compound & symmetry & method & speed of sound (shear waves, polycrystal) [km/s] & Debye temperature from elastic wave velocities [K] \\
\hline
Ga2Al3Sb5 & C2 & r²SCAN & 2.656 & 284.8 \\
WPd$_2$ & Immm & HSE & 2.831 & 384.6 \\
KNa$_2$H$_3$ & Immm & LDA & 3.117 & 408.2 \\
InGaN$_2$ & P$\bar{4}$m2 & PET-OMAD-S (machine-learned potential) & 3.256 & 456.5 \\
AgAuBi$_2$O$_4$ & C2/m & SevenNet-0 (machine-learned potential) & 1.127 & 142.9 \\
Y$_4$BiAsO$_4$ & Cmmm & HSE & 2.402 & 298.8 \\
NaAuGeSe$_2$ & P2/c & GGA-PBEsol & 1.399 & 160.3 \\
Mg$_2$ZrS$_4$ & C2/m & GGA-PBEsol & 2.288 & 271.7 \\
TaMoAs$_2$ & Imm2 & r²SCAN & 3.167 & 409.6 \\
Nb$_2$NiPt$_3$ & C2 & PET-OMat-S (machine-learned potential) & 2.571 & 343.3 \\
TaWNiCu & Pmmm & HSE12 & 2.248 & 313.4 \\
HfMn$_2$Pt$_9$ & P$\bar{3}$m1 & r²SCAN & 2.268 & 304.2 \\
NbCoNiSi$_2$ & I$\bar{4}$m2 & GGA-PBEsol & 3.772 & 539.5 \\
FeAgO$_4$ & I$\bar{4}$ & r²SCAN & 1.945 & 266.1 \\
Pd$_3$Mg$_2$In & P$\bar{3}$m1 & PET-OMAD-S (machine-learned potential) & 1.606 & 214.7 \\
BeCd$_3$SeTe$_3$ & Amm2 & GGA-PBEsol & 1.776 & 192.2 \\
Sr$_6$Pb$_2$SO & Fm$\bar{3}$m & SOGGA11 & 2.229 & 225.6 \\
BaAlGaSiSe$_6$ & P1 & GGA-PBEsol & 1.793 & 201.6 \\
Na$_3$Sr$_3$Zn$_3$BiAs$_2$ & Imm2 & PET-OMat-S (machine-learned potential) & 1.867 & 205.7 \\
CoPtCu$_{10}$ & C2/m & PET-OMat-S (machine-learned potential) & 2.269 & 330.4 \\
Ag$_2$HgSnSe$_2$S$_2$ & C2 & PET-OMAD-S+D3(BJ) (machine-learned potential) & 1.356 & 157.2 \\
InGaS$_2$ & P2$_1$/m & GGA-PBEsol & 1.357 & 151.2 \\
LaAuOS & Cmme & vdW-DF2 & 1.888 & 227.3 \\
CuHg$_2$AlSe$_2$S$_2$ & Fmm2 & PET-OMAD-S (machine-learned potential) & 1.769 & 208.3 \\